According to DFT (LDA), PdNiSn4 intermetallic in P4/mmm (P = 4 GPa) has a N(E) within ~0.2 eV of EF of 0.399 states/eV per atom.